Q: What does rev-vdW-DF2 give for a Si atom occupying an As lattice site in GaAs (12.5% Si doping)?
A: The computed occupied-unoccupied gap is 0.000 eV.

Q: What does LDA give for a sheet of ScGaO₃ in P3m1 (1-layer-thick film) (remark: doubtful)?
A: The ionization energy is 6.29 eV.